Simulation summary

r2SCAN meta-GGA run on amorphous InGaZnO_x (In/Ga/Zn molar ratio 4/1/1), In atom (bonded to 5 O; 3.06 Å from the defect) at interstitial H (charge -1; as a hydroxyl; nearest metals Ga at 2.4 Å, In at 2.7 Å, In at 2.7 Å, In at 2.9 Å and In at 3.1 Å) (remark: such values missed their lab check, which had only other elements; a learned potential made the glass; metals trap two of the electrons, and in HSE06 such forms are almost never as stable as charge +1; includes a lasting rearrangement of the glass) finished: ¹¹⁵In nuclear quadrupole coupling constant (C_Q) = -229 MHz, EFG asymmetry parameter η = 0.50
r2SCAN meta-GGA run on amorphous InGaZnO_x (In/Ga/Zn molar ratio 2/3/1), In atom (bonded to 6 O; 3.69 Å from the defect) at an O vacancy (charge +2; the missing O was bonded to 1 In and 2 Ga; nearest metals Ga at 1.9 Å, In at 2.0 Å, Ga at 2.2 Å, In at 2.9 Å and Ga at 3.6 Å) (remark: such values missed their lab check, which had only other elements; a learned potential made the glass; includes a lasting rearrangement of the glass; the sign means little, as η is near 1) finished: ¹¹⁵In nuclear quadrupole coupling constant (C_Q) = 94 MHz, EFG asymmetry parameter η = 0.90